Computed values

At the optB88-vdW//rev-vdW-DF2 level, the cyclo[CH2CH2CH2CH2CH2CH] surface species on ruthenium (0001) (remark: the same calculation in rev-vdW-DF2 missed its lab check) shows a ΔE_form (ref. CH4(g) and H2(g)) of 3.64 eV.
At the RPBE//rev-vdW-DF2 level, the cyclo[CH(O)CHCHCHCH] surface species on rhodium (111) (remark: the same calculation in rev-vdW-DF2 missed its lab check) shows a ΔE_form with H2O, CH4 and H2 gases as the energy reference of 7.11 eV.
At the RPBE//rev-vdW-DF2 level, the cyclo[CH2CH2CH2CHCHCH] surface species on molybdenum (321) (remark: the same calculation in rev-vdW-DF2 missed its lab check) shows a ΔE_form (ref. CH4(g) and H2(g)) of 5.36 eV.
At the HSE level, the O-site N dopant in a-InGaZnO4 (3 K/ps quench) (parent site O, CN = 4: Ga 1.85 Å, Zn 2.03 Å, Zn 2.07 Å, Zn 2.09 Å, Fermi level: CBM, references: ½N2, ½O2) (remark: a learned potential made the glass; not checked against measurements, and a related check on crystals missed; one site in one model) shows an E^f (q = +1) of 5.32 eV and an E^f (q = -1) of 3.60 eV.
According to DD-PBE0, interstitial Cl in amorphous In-Zn-O with an In/Zn atomic ratio of 1/2 (where the charge -1 state is a chloride ion with Cl bound to one Zn at 2.26 Å and another at 2.58 Å, Fermi energy at the conduction band edge, relative to half a Cl2 molecule) (remark: a learned potential made the glass; not checked against measurements; one site in one model; includes a lasting rearrangement of the glass) has an E^f (q = -1) of -1.00 eV.
According to RPBE//rev-vdW-DF2, CH2CHC adsorbed on Ir(211) (remark: the same calculation in rev-vdW-DF2 missed its lab check) has a ΔE_form (ref. CH4(g) and H2(g)) of 3.14 eV.